Calculated properties

With LDA, we obtain for Pd substituting for Fe in L10 NiFe [P4/mmm] (25% Pd) a N(E) within ~0.4 eV of E_F of 0.882 states/eV per atom, a DOS spin polarization near E_F of -52.19 %, a cell spin magnetic moment of 11.06 μB and a maximum site-projected spin moment of 2.766 μB. Calculations on a (100)-oriented KNaEuNbO₅ surface [P4/nmm, No. 129] (8.5 Å film) with HSE06 yield a conduction band minimum below the vacuum level of 1.69 eV. With HSE06, we obtain for tricopper germanide (Cu₃Ge) [Pm-3m, No. 221] (remark: doubtful: it includes the strain energy of another functional's geometry) a formation energy from the elements of 0.00 eV atom⁻¹. Calculations on a (010)-oriented RbHgF₂Br surface [P2₁/m, No. 11] (4.8 Å film) with r²SCAN yield a mean NN distance of 2.358 Å, a z_max − z_min of the slab's atomic positions of 2.670 Å and a minimum distance between any two atoms of 2.205 Å. Calculations on Mg2HfPd9 [P4/mmm] with r²SCAN yield a unit cell dimension a of 3.958 Å and a c-axis lattice parameter of 11.81 Å. With r²SCAN, we obtain for a neutral O vacancy (next to 1 Ru and 1 Sc) in Ba₃ScRu₂O₉ [P-3m1, No. 164] (30-atom cell) a mean outward displacement of first-shell atoms from the defect site of 0.029 Å and a largest displacement magnitude among host-lattice atoms of 0.201 Å. With LDA, we obtain for Ni substituting for Al in L12 TiAl3 [Pm-3m] (1 in 24) a N(E) within ~0.4 eV of E_F of 0.506 states/eV per atom. With rev-vdW-DF2, we obtain for the (11-20) surface of lead hafnium oxide (PbHfO₃) [R-3, No. 148] (5.6 Å film) an IP of 5.63 eV.